Computed values

half-Heusler LuNiSb [F$\bar{4}$3m, No. 216], (1 1 0) slab, 10.9 Å thick film by optB88-vdW -> vacuum work function 3.84 eV
HfZrN2 [P-6m2], (11-20) surface, 6.3 Å film by PBE -> vacuum work function 3.81 eV